First-principles data

Compound	System	Theory	Work function [eV]
Ge1 La4 Sb1	(001)-oriented film, about 9 Å thick, orientation given in the ordered crystal's axes, with phosphorus in place of the outermost antimony	LDA	3.41